Calculated properties

* Si-Si bond cleavage by aqueous OH⁻ in the Si(OSiH₃)₃-SiH₃ cluster model of silicon beneath its native oxide, explicit solvation by 3 further H2O, 1 mol dm⁻³ etchant, by an associative mechanism: LC-ωPBE-D3(BJ)/SMD//B3LYP-D4 (remark: this method missed its lab check) activation free energy at 25 °C (largest rise from the reactants or any earlier minimum) 49.2 kJ/mol, base-10 logarithm of the per-bond Eyring rate in s⁻¹ at 25 °C and an etchant concentration of 1 mol L⁻¹ 4.2
* diamond cubic Si (Fd3̄m, cubic), V_Si-Liᵢ complex, total magnetic moment 2 μB for q = -1 and 1 μB for q = -2: DD-r2SCAN (remark: the spin is unsure; such values missed their lab check) vertical electron photoionization energy of the defect in charge state -2 0.31 eV, vertical emission energy for radiative hole capture at charge state -2 0.84 eV
* two-HF pathway for Si–O cleavage in the Si(OH)₃-OSiH₃ model of SiO₂ in aqueous solution, 1 M pre-complexed etchant, +3 explicit H2O, associative route: LC-ωPBE-D3(BJ)/SMD//B3LYP-D4 (remark: this method missed its lab check; the change with temperature is unreliable) log10 of the Eyring rate constant per bond (s⁻¹) at 80 °C and 1 M preassociated etchant 1.9
* Ti(HN(CH3)2)(N(CH3)2)CpN adsorbed on N/Ti-terminated TiN(100): rev-vdW-DF2 (remark: some starts fell apart, so it may be short-lived) net Bader charge of the adsorbate -0.56 e, work-function difference between the surface with and without the adsorbate, one adsorbate per 1.34 nm² -0.37 eV, largest harmonic frequency of the adsorbed species 3157 cm-1